DFT results

BaTeF6 [P2_1], gap: G0W0 | G0W0@r²SCAN | minimum vertical gap from one-shot GW before the excitonic correction: 7.89 eV
Rb7Na3Er4GeF24 [R3], gap: G0W0 | G0W0@r²SCAN (remark: may be a smaller cell's indirect gap; 4f levels left out) | minimum vertical gap from one-shot GW before the excitonic correction: 8.99 eV
beta-strontium bromide [Fm-3m], gap: G0W0 | G0W0@r²SCAN | minimum vertical gap from one-shot GW before the excitonic correction: 7.11 eV
Na6Tl(N3)7 [R-3], gap: G0W0 | G0W0@r²SCAN (remark: may be a smaller cell's indirect gap) | minimum vertical gap from one-shot GW before the excitonic correction: 6.61 eV
Bi2Zn3O6 [I-43m], gap: G0W0 | G0W0@r²SCAN | minimum vertical gap from one-shot GW before the excitonic correction: 4.34 eV
Cs2NdIO6 [Fm-3m], gap: G0W0 | G0W0@r²SCAN (remark: 4f levels left out) | minimum vertical gap from one-shot GW before the excitonic correction: 4.49 eV
ZrMo2O8 [C2/m] | derived from G0W0@r²SCAN | minimum vertical gap from one-shot GW before the excitonic correction: 4.98 eV
Ba4YBi2NbO12 [P2/m], gap: G0W0 | G0W0@r²SCAN | minimum vertical gap from one-shot GW before the excitonic correction: 2.88 eV
NH4Al6(C3H6ON5)F20·H2O [P1], gap: G0W0 | G0W0@r²SCAN | minimum vertical gap from one-shot GW before the excitonic correction: 7.72 eV
In3Ge(PF6)3ClF [P1], gap: G0W0 | G0W0@r²SCAN | minimum vertical gap from one-shot GW before the excitonic correction: 7.39 eV
PdRe2O8 [C2221] | derived from G0W0@r²SCAN | minimum vertical gap from one-shot GW before the excitonic correction: 3.17 eV
Rb5Na2Er3(IO3)F15 [P3m1], gap: G0W0 | G0W0@r²SCAN (remark: 4f levels left out) | minimum vertical gap from one-shot GW before the excitonic correction: 8.30 eV
SrO (strontium oxide) [P6_3/mmc], gap: G0W0 | G0W0@r²SCAN | minimum vertical gap from one-shot GW before the excitonic correction: 5.79 eV
ε-molybdenum trioxide | G0W0@r²SCAN | minimum vertical gap from one-shot GW before the excitonic correction: 4.61 eV
Rb3NaEr2(IO3)F9 [R3m], gap: G0W0 | G0W0@r²SCAN (remark: 4f levels left out) | minimum vertical gap from one-shot GW before the excitonic correction: 8.45 eV
NaBa2WO4N [P4mm] | G0W0@r²SCAN | minimum vertical gap from one-shot GW before the excitonic correction: 3.11 eV
RbZnBrCl2 [Pnma], gap: G0W0 | G0W0@r²SCAN | minimum vertical gap from one-shot GW before the excitonic correction: 6.57 eV
SiO(SO3) [P21/c], gap: G0W0 | G0W0@r²SCAN | minimum vertical gap from one-shot GW before the excitonic correction: 9.09 eV